- Ba3Mn2O8 (space group R-3m): HSE06 calculated minimum direct energy gap 3.68 eV
- Bi2S3 (space group P21/c): HSE06 calculated minimum direct energy gap 1.22 eV [expt.: Bi2S3 (Pnma): smallest direct gap = 1.7 eV (electrodeposited film)]